transition-state theory on RPBE with r2SCAN+rVV10's prefactor gives a single Ru adatom on Cu(100) with Ir in a quarter of its top layer (remark: not checked against measurements; the adatom is metastable, as it's lower once it enters or rearranges the surface; the added element's arrangement is assumed; the prefactor is assumed, and may be tenfold off) a site-exchange rate per path with a top-layer atom, 25 °C of 2e+06 s⁻¹, a site-exchange rate per path with a top-layer atom, 100 °C of 3.7e+07 s⁻¹, a site-exchange rate per path with a top-layer atom, 250 °C of 1e+09 s⁻¹ and a site-exchange rate per path with a top-layer atom, 400 °C of 6.5e+09 s⁻¹.

transition-state theory on r2SCAN+rVV10 gives a single Cu adatom on W(110) with Si in a quarter of its top layer (remark: not checked against measurements; the added element's arrangement is assumed; the prefactor is assumed, and may be tenfold off) a site-exchange rate per path with a top-layer atom, 25 °C of 2000 s⁻¹, a site-exchange rate per path with a top-layer atom, 100 °C of 130000 s⁻¹, a site-exchange rate per path with a top-layer atom, 250 °C of 1.5e+07 s⁻¹ and a site-exchange rate per path with a top-layer atom, 400 °C of 2.2e+08 s⁻¹.

transition-state theory on r2SCAN+rVV10 gives a single Ru adatom on Mo(110) with Au in a quarter of its top layer (remark: not checked against measurements; the added element's arrangement is assumed; the prefactor is assumed, and may be tenfold off) a site-exchange rate per path with a top-layer atom, 25 °C of 0.064 s⁻¹, a site-exchange rate per path with a top-layer atom, 100 °C of 33 s⁻¹, a site-exchange rate per path with a top-layer atom, 250 °C of 41000 s⁻¹ and a site-exchange rate per path with a top-layer atom, 400 °C of 2.1e+06 s⁻¹.

transition-state theory on PBEsol with r2SCAN+rVV10's prefactor predicts that a single Ir adatom on Ta(100) (remark: the same calculation in r2SCAN+rVV10 missed its lab check on barriers; the prefactor is assumed, and may be tenfold off) has a site-exchange rate per path with a top-layer atom, 25 °C of 1.8e-21 s⁻¹, a site-exchange rate per path with a top-layer atom, 100 °C of 8.3e-15 s⁻¹, a site-exchange rate per path with a top-layer atom, 250 °C of 3.2e-07 s⁻¹ and a site-exchange rate per path with a top-layer atom, 400 °C of 0.0053 s⁻¹.